Calculations on the (210) surface of B2 RhAl (Pm-3m) with r²SCAN yield a work function of 4.26 eV.
With r²SCAN, we obtain for the (001) surface of AcMgSi (I4/mmm) a work function of 2.49 eV.
With GGA-PBE, we obtain for LaPt (100) (Fm-3m, #225) a work function of 3.18 eV.
With GGA-PBE, we obtain for the (111) surface of PtBe (Cmcm) a work function of 5.17 eV.
With r²SCAN, we obtain for ZrCuAu2 (110) (Fm-3m, #225) a work function of 4.28 eV.
Calculations on PaSi (111) (Cmcm, #63) with r²SCAN yield a work function of 3.60 eV.
With GGA-PBE, we obtain for ZrCu2Cd (111) (Fm-3m, #225) a work function of 4.31 eV.
Calculations on YMgPb (112) (I4/mmm, #139) with GGA-PBE yield a work function of 3.96 eV.
Calculations on BaAg (210) (Pnma, #62) with r²SCAN yield a work function of 2.42 eV.
Calculations on beta-PdCu (110) with GGA-PBE yield a work function of 5.02 eV.
With r²SCAN, we obtain for the (112) surface of epsilon-HfH2 (I4/mmm) a work function of 3.27 eV.
With r2SCAN+rVV10, we obtain for La2C2Te (10-1) (C2/m, #12) a work function of 2.89 eV.
Calculations on AcS (11-20) (P-6m2, #187) with r2SCAN+rVV10 yield a work function of 2.84 eV.
With r2SCAN+rVV10, we obtain for the (110) surface of YbPt (Pm-3m) a work function of 3.21 eV.
Calculations on YNi4In (100) (F-43m, #216) (no spin) with r2SCAN+rVV10 yield a work function of 3.24 eV.
With r2SCAN+rVV10, we obtain for RhSn (211) (Pm-3m, #221) a work function of 4.67 eV.